Calculated properties

* AuGeAs (C2, #5), As vacancy (V(As)): r2SCAN with HSE06 band edges (remark: further charges may be stable) E(+1/0) - E_VBM 0.45 eV, donor ionization energy (+1/0) 0.00 eV
* h-boron nitride (P63/mmc, #194), B-site K (K(B)): DD-RSH-CAM E(+1/0) - E_VBM 1.53 eV, donor ionization energy (+1/0) 5.21 eV, acceptor ionization energy (0/−1) 3.08 eV, E_CBM - E(0/−1) 3.66 eV, E(−1/−2) - E_VBM 4.41 eV, E_CBM - E(−1/−2) 2.33 eV
* Pr2MoB2O9 (P-1, #2), Pr-site Zr (Zr(Pr)), 2i site at (0.34, 0.29, 0.95): r2SCAN with HSE06 band edges (remark: further charges may be stable; 4f levels left out) E(+1/0) - E_VBM 3.32 eV, donor ionization energy (+1/0) 1.42 eV
* cubic STO (Pm-3m, #221), Sr-site Li (Li(Sr)): r2SCAN with HSE06 band edges (remark: The perfect crystal gains by a distortion that a defect or a carrier set off in another calculation, so it is probably unstable at 0 K, and these numbers are for the undistorted form) E(+1/−1) - E_VBM 0.52 eV, E_CBM - E(+1/−1) 2.82 eV
* CuZn2AlS4 (I-42m, #121), Cu-site Mg (Mg(Cu)): HSE06 E(+1/0) - E_VBM 3.04 eV, donor ionization energy (+1/0) 0.04 eV, acceptor ionization energy (0/−1) 3.07 eV, E_CBM - E(0/−1) 0.01 eV
* delta-strontium metasilicate, O-site C (C(O)), 2i site at (0.44, 0.69, 0.86): HSE06 E(+4/+3) - E_VBM 0.49 eV, E_CBM - E(+4/+3) 5.70 eV, E(+3/+2) - E_VBM 0.70 eV, E_CBM - E(+3/+2) 5.49 eV, E(+2/+1) - E_VBM 1.26 eV, E_CBM - E(+2/+1) 4.93 eV
* Mg5CdO6 (C2/m), interstitial H: r2SCAN with HSE06 band edges E(+1/−1) - E_VBM 3.93 eV, E_CBM - E(+1/−1) 0.62 eV
* Mg3TeSe2 (Cc, #9), Te-site F (F(Te)): HSE06 E(+1/0) - E_VBM 2.60 eV, donor ionization energy (+1/0) 0.65 eV, acceptor ionization energy (0/−1) 2.65 eV, E_CBM - E(0/−1) 0.59 eV